DFT results

crystal, symmetry, system, functional, remark, result, experiment
L10 TiGa, P4/mmm, "neutral Ti-on-Ga antisite, 32-atom cell, Ga-rich", DFT-PBEsol, -, E_form 2.26 eV, -
Fe, Fm-3m, -, MEAM (force field), -, isotropic shear modulus μ (Hill approximation) 42.90 GPa; Hill Young's modulus EH 118.8 GPa; elastic constant C11 193.4 GPa; elastic constant C12 162.0 GPa; elastic constant C44 81.81 GPa; ν_VRH 0.385, "Fe (Im-3m): shear modulus 83 GPa (298 K); Fe (bcc, Im-3m): Young's modulus 197 GPa, Poisson's ratio 0.291"
alpha-tantalum hemicarbide, "P-3m1, no. 164", "vanadium-on-Ta substitution, site fraction 1/18", PET-OMAD-S (machine-learned potential), -, substitution energy E_sub 0.38 eV, -
orthorhombic Zn3SO2, "Cmc2_1, no. 36", "(1 1 0) slab, 15.5 Å thick film", PW91, doubtful: it includes the strain energy of another functional's geometry, E_surf 0.67 J/m², -
YGa2, -, "(11-20) surface slab, thickness of about 8 Å, with substitution of the outermost Ga by Si", optB88-vdW, -, work function Φ 4.29 eV, -
rhombohedral Zn2AsBr, "R3m, no. 160", "(11-20) slab, 10.1 Å thick film", DFT (LDA), -, average distance from each atom to its closest neighbor 2.367 Å; slab thickness between the outermost nuclei 8.869 Å; shortest interatomic distance d_min 2.289 Å, -
monoclinic ordered Cd0.75Hg0.25S0.5Se0.5, "Cm, no. 8", -, Stillinger-Weber (force field), -, "isotropic shear modulus μ (Hill approximation) 32.02 GPa; Hill Young's modulus EH 80.97 GPa; ν_VRH 0.264; isotropic aggregate VP 4.085 km s⁻¹; speed of sound (shear waves, polycrystal) 2.312 km s⁻¹; Debye temperature (elastic) 257.3 K", -
tetragonal Ba2ZrSnO6, "P4/mmm, no. 123", "Sr-on-Ba substitution, site fraction 1/6", DFT-r2SCAN, doubtful: it includes the strain energy of another functional's geometry, substitution energy E_sub 0.20 eV, -
m-hafnium oxide, -, "(0 1 0) slab, 5.2 Å thick film", PBE0@PBE, -, valence band maximum below the vacuum level 5.52 eV, -
monoclinic HfPtS4, "P2/m, no. 10", "nanosheet, 2 layers thick", HSE06@PBE, "doubtful: the cells may differ in a second way, such as a distortion that only some of them made, so their differences needn't come from the stated change", theoretical smallest direct gap 2.008 eV, -
rhombohedral silver chromium diselenide, "R3m, no. 160", "S-on-Se substitution (6-fold site), site fraction 1/14", DFT-PBE, -, total magnetization of the cell 21 μB; largest single-site spin moment (m_max) 2.990 μB, -
AuPdSn2, -, "(11-20) surface slab, thickness of about 8 Å, with substitution of the outermost Sn by Ag", DFT-r2SCAN, doubtful, N(E) within ~0.2 eV of EF 0.367 states/eV per atom, -
ferroelectric lithium niobate, -, "(11-20) slab, 5.1 Å thick film", DFT-r2SCAN, -, valence band maximum below the vacuum level 6.61 eV, -
trigonal GaIn2N3, "P-3m1, no. 164", -, DFT (LDA), -, theoretical bandgap energy 0.29 eV, -
orthorhombic ordered Ga0.2Al0.8P0.6As0.4, "Imm2, no. 44", -, PET-OMAD-S (machine-learned potential), -, V/N 21.3 Å³ per atom, -
NaScSi2O6, C2/c, "(001) surface, 5.1 Å film", MACE-MPA-0 (machine-learned potential), -, E_surf 1.29 J/m², -